Calculated properties

With MS0, we obtain for AlCu7 (P-6m2, #187) (in the unit cell of Zn7Al) a near-Fermi-level density of states (DOS, window half-width ≈ 0.2 eV) of 0.303 states/eV per atom.
Calculations on ScPtAg2 (P4/mmm) (at 10 GPa) with DFT-PBEsol yield a near-Fermi-level density of states (DOS, window half-width ≈ 0.2 eV) of 0.664 states/eV per atom and an average vF of 4.154 10⁵ m/s.
With DFT-r2SCAN, we obtain for NRe3 (P-6m2, #187) a near-Fermi-level density of states (DOS, window half-width ≈ 0.2 eV) of 0.433 states/eV per atom and an average vF of 6.095 10⁵ m/s.
With DFT (LDA), we obtain for AlAs2In2N (P3m1, #156) a near-Fermi-level density of states (DOS, window half-width ≈ 0.2 eV) of 0.118 states/eV per atom.
With DFT-HSE06, we obtain for NbMo (Fd-3m) a near-Fermi-level density of states (DOS, window half-width ≈ 0.2 eV) of 0.577 states/eV per atom, an average vF of 8.546 10⁵ m/s, a G_VRH of 60.25 GPa, a polycrystalline Young's modulus (Hill) of 166.7 GPa, an elastic stiffness constant C11 of 397.8 GPa and an elastic stiffness constant C12 of 157.2 GPa.
Calculations on AsBaRu (P4/nmm, #129) (+1% (001) biaxial strain) with OFR2 yield a near-Fermi-level density of states (DOS, window half-width ≈ 0.2 eV) of 0.664 states/eV per atom, a strain energy of 2.165 meV atom⁻¹ and a mean in-plane stress (negative in compression) of 1.179 GPa.
With DFT-HSE06, we obtain for FeSSb (Pmn2_1, #31) a near-Fermi-level density of states (DOS, window half-width ≈ 0.2 eV) of 0.199 states/eV per atom, a DOS spin polarization near EF of 47.19 % and a largest local magnetic moment (spin contribution) of 1.536 Bohr magnetons.
Calculations on AgAl2Zr (P4/mmm, #123) (in the unit cell of ZrCuAl2) with optB88-vdW yield a near-Fermi-level density of states (DOS, window half-width ≈ 0.2 eV) of 0.386 states/eV per atom and an average vF of 5.766 10⁵ m/s.
Calculations on As2La2O2PdZn (P-4m2, #115) (+2.4% (110) biaxial strain, out-of-plane dimension fixed) with DFT (LDA) yield a near-Fermi-level density of states (DOS, window half-width ≈ 0.2 eV) of 0.476 states/eV per atom.
Calculations on Fe3Ga (Immm, #71) (uniaxial [010] strain of +2%, laterally clamped) with TM yield a near-Fermi-level density of states (DOS, window half-width ≈ 0.2 eV) of 0.531 states/eV per atom, an average vF of 4.051 10⁵ m/s, a DOS spin polarization near EF of -21.45 % and a largest local magnetic moment (spin contribution) of 2.444 Bohr magnetons. Experiment gives unstrained Fe3Ga (Fm-3m) an ordered moment of 1.5 μB (for Fe, 298 K, site A).
Calculations on Co2Ge2Ni (R3m, #160) (ε_[11-20] = -1.6%, uniaxial) with DFT-PBEsol yield a near-Fermi-level density of states (DOS, window half-width ≈ 0.2 eV) of 0.501 states/eV per atom, a strain energy of 1.466 meV atom⁻¹ and a uniaxial normal stress (compression negative) of -2.417 GPa.
Calculations on AlAuCaMg (Cmc2_1, #36) with rev-vdW-DF2 yield a near-Fermi-level density of states (DOS, window half-width ≈ 0.2 eV) of 0.440 states/eV per atom.
Calculations on Au3Ti2 (C2/m, #12) with DFT-PBEsol yield a near-Fermi-level density of states (DOS, window half-width ≈ 0.2 eV) of 1.013 states/eV per atom, a DOS spin polarization near EF of 30.78 %, a G_VRH of 53.91 GPa, a polycrystalline Young's modulus (Hill) of 145.7 GPa, a largest local magnetic moment (spin contribution) of 0.566 Bohr magnetons and a Poisson's ratio (Voigt–Reuss–Hill average) of 0.351.
With DFT-r2SCAN, we obtain for Al4LaZr5 (P4/mmm, #123) a near-Fermi-level density of states (DOS, window half-width ≈ 0.2 eV) of 0.810 states/eV per atom.
With rVV10, we obtain for Ir2Mo5Ta (P-4m2, #115) a near-Fermi-level density of states (DOS, window half-width ≈ 0.2 eV) of 1.113 states/eV per atom.
Calculations on OTi2 (Cmcm, #63) with vdW-DF-cx yield a near-Fermi-level density of states (DOS, window half-width ≈ 0.2 eV) of 0.421 states/eV per atom.